## TiWSi (space group Pnma), neutral Si-on-W antisite, pure-element reservoirs, 24-atom supercell
HSE06 results
remark: doubtful: it includes the strain energy of another functional's geometry
defect formation energy: 1.36 eV

## Hf₂TiS₄Se₂, neutral S vacancy defect (next to 3 Hf) in a sheet, pure-element reservoirs, 27-atom supercell
TPSS results
remark: doubtful: it includes the strain energy of another functional's geometry
defect formation energy: 2.88 eV

## Y₄FeZn₃ (space group P4/mmm), neutral Zn-on-Fe antisite, pure-element reservoirs, 32-atom supercell
HSE06 results
remark: doubtful: it includes the strain energy of another functional's geometry
defect formation energy: -1.09 eV

## In₆AlP₂As₅ (space group Cm), neutral In-on-P antisite (next to 4 In), pure-element reservoirs, 42-atom supercell
r2SCAN+D3(BJ)-ATM results
defect formation energy: 2.61 eV